We ran r2SCAN on Mg_Ga-Li_i in GaAs (charge 0, C2v symmetry, atom: the defect's Li, with 4 As, 5 Ga and 1 Mg as neighbours) and found that its maximum eigenvalue of the atom's 3×3 on-site Hessian block (all other atoms frozen) is 3.55 eV/Å², its on-site force constant along the intermediate principal axis (all other atoms fixed) is 3.45 eV/Å² and its minimum principal value of the onsite force-constant tensor Φii (all other atoms clamped) is 3.18 eV/Å².
When F_C-V_Si in 4H-SiC (4H polytype, charge 0, C1 but nearly Cs symmetry, atom: the defect's F, with 3 Si as neighbours) is calculated with r2SCAN, the maximum eigenvalue of the atom's 3×3 on-site Hessian block (all other atoms frozen) is 6.24 eV/Å², the on-site force constant along the intermediate principal axis (all other atoms fixed) is 3.80 eV/Å² and the minimum principal value of the onsite force-constant tensor Φii (all other atoms clamped) is 3.65 eV/Å².
We ran r2SCAN on N on O's site next to Y on Hf's site in HfSiO4 (space group I41/amd) (charge 0, Cs symmetry, atom: the defect's N, with 1 Si, 1 Hf and 1 Y as neighbours) and found that its maximum eigenvalue of the atom's 3×3 on-site Hessian block (all other atoms frozen) is 30.7 eV/Å², its on-site force constant along the intermediate principal axis (all other atoms fixed) is 7.27 eV/Å² and its minimum principal value of the onsite force-constant tensor Φii (all other atoms clamped) is 3.28 eV/Å².
When N on O's site next to S on O's site in β-Ga2O3 (space group C2/m) (charge +3, at a 3-fold site of O, C1 symmetry, atom: the defect's S, with 1 N, 1 O and 2 Ga as neighbours) is calculated with r2SCAN, the maximum eigenvalue of the atom's 3×3 on-site Hessian block (all other atoms frozen) is 37.2 eV/Å², the on-site force constant along the intermediate principal axis (all other atoms fixed) is 26.1 eV/Å² and the minimum principal value of the onsite force-constant tensor Φii (all other atoms clamped) is 19.0 eV/Å².